Calculated properties

Formula & Case & Method & Remark & Formation energy (against NH3(g) and H2(g)) [eV] \\
\hline
atomic N adsorbed on Ru(0001) precovered with 1.3 PhEt per nm² & 1.59 nm² cell, PhEt: ethylbenzene & optB88-vdW//rev-vdW-DF2 & the same calculation in rev-vdW-DF2 missed its lab check on clean surfaces & -0.40 \\